Computed values

PBEsol on HSE06 geometries gives Zn-site Na paired with Zn-site Cu in B4 zinc monoxide (q = -1, S = 1/2, approximate Cs symmetry) a net spin on all the Cu atoms of 0.58 electrons, a net spin on all the Na atoms of 0.00 electrons, a net spin on all the O atoms of 0.39 electrons and a net spin on all the Zn atoms of 0.03 electrons.